Task: estimate the revPBE result for a Ru substitutional on Co in CoNiSi₄ (R-3m) (1 in 4).
Answer: density of states within about 0.4 eV of the Fermi level 0.260 states/eV per atom

Task: estimate the r2SCAN result for TaVN₂ (P3m1).
Answer: density of states within about 0.4 eV of the Fermi level 0.432 states/eV per atom

Q: What does r2SCAN give for SnGe3 (P-4m2)?
A: The density of states within about 0.4 eV of the Fermi level is 0.038 states/eV per atom.

Task: estimate the PBEsol result for NaCl-type HgS (remark: doubtful).
Answer: density of states within about 0.4 eV of the Fermi level 0.363 states/eV per atom

Q: What does PBEsol give for Ag substituting for Pt in PtCuAl4 (I422) (1 in 4)?
A: The density of states within about 0.4 eV of the Fermi level is 0.360 states/eV per atom.

Q: What does LDA give for WZrS₄ (P-6m2)?
A: The density of states within about 0.4 eV of the Fermi level is 0.198 states/eV per atom.

Q: What does PBEsol give for a neutral Ga vacancy in BaPtZnGa (R3m) (32-atom cell)?
A: The density of states within about 0.4 eV of the Fermi level is 0.518 states/eV per atom.

Task: estimate the optB88-vdW result for a Zn substitutional on Pd in La₃Pd₃As₄ (I-43d) (16.7% Zn).
Answer: density of states within about 0.4 eV of the Fermi level 0.634 states/eV per atom

Task: estimate the optB88-vdW result for Th (Fm-3m).
Answer: density of states within about 0.4 eV of the Fermi level 1.495 states/eV per atom

Q: What does PBE give for a Sn substitutional on Ge in Zr₂Ge₂PCl (P4mm) (1 in 8) (remark: doubtful)?
A: The density of states within about 0.4 eV of the Fermi level is 0.248 states/eV per atom.

Q: What does LDA give for YAg₂ (I4/mmm)?
A: The density of states within about 0.4 eV of the Fermi level is 0.395 states/eV per atom.

Q: What does r2SCAN give for a S substitutional on N in HfN (P6₃/mmc) (under -3% of biaxial strain in the (0001) plane, 1 in 18)?
A: The density of states within about 0.4 eV of the Fermi level is 0.283 states/eV per atom.